Computed values

Mo2C in Pbcn, O migration by the interstitial mechanism, at the highest saddle for diffusion along [001], O next to 4 Mo and 2 C by r²SCAN => shortest O-Mo distance 1.97 Å, shortest O-C distance 2.53 Å, distance of O from the nearest ideal Mo site 1.66 Å, length of O's hop 0.98 Å